Calculations on CaY2P (space group R-3m) with N12 yield an average DOS within approximately ±0.2 eV of the Fermi level of 1.082 states/eV per atom and an average electron speed at the Fermi level of 2.255 10⁵ m/s. With DFT (PBEsol), we obtain for Hf2CGe (space group R3m) an average DOS within approximately ±0.2 eV of the Fermi level of 0.405 states/eV per atom, an average electron speed at the Fermi level of 5.759 10⁵ m/s, a VRH shear modulus G of 103.5 GPa, an E_Hill of 255.9 GPa, a C11 of 292.2 GPa and a C12 of 80.50 GPa. Calculations on PtZn2Ge (space group P63/mmc) with BEEF-vdW yield an average DOS within approximately ±0.2 eV of the Fermi level of 0.187 states/eV per atom. With DFT-LDA, we obtain for MgTaRu2 (space group Fm-3m) an average DOS within approximately ±0.2 eV of the Fermi level of 0.708 states/eV per atom and an average electron speed at the Fermi level of 4.268 10⁵ m/s. With DFT (PBEsol), we obtain for Pt5In (space group P-62m) (+1.6% biaxial strain in the (0001) plane, other dimensions held) an average DOS within approximately ±0.2 eV of the Fermi level of 1.121 states/eV per atom, a strain energy per atom of 12.32 meV per atom and a mean in-plane stress (negative in compression) of 7.372 GPa. With DFT-LDA, we obtain for CrB-type YGe an average DOS within approximately ±0.2 eV of the Fermi level of 0.493 states/eV per atom and an average electron speed at the Fermi level of 4.595 10⁵ m/s. Calculations on LuCr2Si2 (space group I4/mmm) with BLYP yield an average DOS within approximately ±0.2 eV of the Fermi level of 0.471 states/eV per atom and a highest spin magnetic moment among all atomic sites of 1.670 μ_B. With DFT-LDA, we obtain for Ni2In-type magnesium stannide an average DOS within approximately ±0.2 eV of the Fermi level of 0.389 states/eV per atom.